The band of the Si-N stretch of NH2 bonded to Hf and Si (mixed with the motion of the slab's own bonds; one mode per cell) at the reacting site after the step N-H* + Hf(NEtMe)4 → N-Hf(NEtMe)3* + HNEtMe on β-Si3N4(0001) with 6.0 NH2 and 6.0 NH per nm² (1.5 nm² cell) was studied in r2SCAN+rVV10 (remark: the product may have lower forms), where its mean length of the stretching bonds equals 1.757 Å, its Cartesian force constant between the bond's two atoms (along the bond) equals 17.1 eV/Å² and its share of the named motion in the band equals 59 %.
The band of the Hf-N stretch of N bonded to two C and Hf (mixed with the rock of CH3 bonded to C; 2 modes per cell) at the reacting site after the step O-H* + O-Hf(NEtMe)3* → (O)2Hf(NEtMe)2* + HNEtMe (earlier: Hf(NEtMe)4 binds at O-H and loses NEtMe as HNEtMe) on amorphous SiO2 surface model (OH coverage = 4.1 nm⁻²) (1.5 nm² cell) was studied in PBEsol (remark: one small patch, and a learned potential made the glass; the product may have lower forms), where its mean length of the stretching bonds equals 1.990 Å.
The band of the Ge-B stretch of BH2 bonded to Ge and Si (mixed with the Si-B stretch of BH2 bonded to Ge and Si; motion of the slab's own bonds; one mode per cell) at the reacting site after the step B2H6(g) → BH3* + BH3(g) (at the two atoms of one dimer (bare Si and bare Ge)) on H/Si(001)-(2×1) (fully covered apart from the reacting sites) (2.4 nm² cell) was studied in r2SCAN+rVV10 (remark: the product may have lower forms), where its mean length of the stretching bonds equals 2.109 Å, its Cartesian force constant between the bond's two atoms (along the bond) equals 6.7 eV/Å² and its share of the named motion in the band equals 44 %.
Within r2SCAN+rVV10, the band of the Mo-O stretch of O bonded to Mo and Ru (one mode per cell) at the reacting site after the step MoOCl4 → MoOCl3* + Cl* on clean Ru(0001) (1.0 nm² cell) (remark: the product may have lower forms) is found to have a mean length of the stretching bonds of 1.775 Å and a Cartesian force constant between the bond's two atoms (along the bond) of 27.2 eV/Å².
Within HSE06-D3(BJ), the band of the Al-O stretch of OH bonded to two Al (mixed with the motion of the slab's own bonds; one mode per cell) at the reacting site after the step O-H* + SiMe3Cl → O-SiMe3* + HCl on hydroxylated α-Al2O3(0001) surface with 15.3 bridging OH groups per nm² (1.4 nm² cell) (remark: the product may have lower forms) is found to have a mean length of the stretching bonds of 1.805 Å.
The band of the O-H stretch of OH bonded to two Hf (the lower in wavenumber of 2 such; one mode per cell) at the reacting site after the step O-HfCl3* + H2O → O-HfCl2(OH)* + HCl (earlier: HfCl4 binds at O-H and loses Cl as HCl) on hydroxylated (-111) face of monoclinic-phase HfO2 with singly coordinated OH at 2.3 nm⁻² and bridging OH at 2.3 nm⁻² (1.3 nm² cell) was studied in PBEsol (remark: the product may have lower forms), where its mean length of the stretching bonds equals 0.980 Å.